Computed values

BaCu2O3 (Cmmm), biaxially strained by -0.5% in the (001) plane / PBEsol+DMFT / highest long-lived on-site d-electron moment in the paramagnetic (PM) phase 0.786 Bohr magnetons / maximum instantaneous local moment of a d shell 0.919 Bohr magnetons
VMoFe2As4 (Pm) / PBEsol+DMFT / highest long-lived on-site d-electron moment in the paramagnetic (PM) phase 1.459 Bohr magnetons / maximum instantaneous local moment of a d shell 2.154 Bohr magnetons / quasi-particle mass in units of the bare band mass 2.434